Task: estimate the r2SCAN+rVV10 result for tetragonal CsAuI3 perovskite [I4/mmm].
Answer: formation energy -0.82 eV/atom

Task: estimate the r2SCAN+rVV10 result for tetragonal CeBiOS2 [P4/nmm] (remark: the magnetic order is undecided).
Answer: net magnetic moment 0.16 μB/atom

Q: What does DFT-r2SCAN give for monoclinic Sc2FeGe2 [C2/m]?
A: The mean energy of a set of vacancies is 1.66 eV.

Q: What does DFT-r2SCAN give for orthorhombic ordered Cu2Te2.5Se0.5 [Pmmn]?
A: The volume is 24.0 Å³/atom.